{"formula": "C10H26IKN2O6", "sg": "P-1", "xc": "r²SCAN + spin-orbit coupling", "r2SCAN Eg w/ SOC [eV]": 4.81}
{"formula": "Eu2CuAuBi2", "sg": "P3m1", "xc": "r²SCAN+rVV10", "atomic volume [Å³/atom]": 26.3}